According to HSE06 on r2SCAN+rVV10 geometries, an isolated slab with 7 metal-atom layers built from bulk P21/c HfO₂ in the (011) orientation (clean surface) (remark: not checked against measurements; the k-mesh can miss a band edge) has an E_vac − E_VBM at the surface with the higher E_vac of 7.19 eV, an ionization energy (IE) on the side with the lower vacuum energy of 6.68 eV, a higher-vacuum-level-side electron affinity of 2.17 eV, an electron affinity χ at the face with the lower vacuum level of 1.66 eV and a calculated energy band gap (counting any surface states) of 5.02 eV.

According to one-shot HSE06 on r2SCAN+rVV10 orbitals and geometries, an isolated slab with 5 metal-atom layers built from bulk P21/c ZrO₂ in the (111) orientation (uncapped, biaxial strain: +3%) (remark: not checked against measurements; the k-mesh can miss a band edge) has a VBM depth below the mean vacuum level of the two faces of 7.77 eV, an average electron affinity (EA) of the top and bottom surfaces of 2.36 eV and a calculated energy band gap (counting any surface states) of 5.41 eV.

According to r2SCAN+rVV10, a freestanding (011)-oriented Hf₀.₅Zr₀.₅O₂ thin film 7 cation layers thick, cut from the ferroelectric orthorhombic Pca2_1 phase (polar c axis, layer-by-layer Hf/Zr ordering, no adsorbates) (remark: the same calculation in HSE06 missed its lab check; it may have no barrier to the lower form; only metastable; the k-mesh can miss a band edge) has an ionisation energy from the bulk band edge (polarisation's positive face) of 5.47 eV and an ionisation energy from the bulk band edge (polarisation's negative face) of 7.29 eV.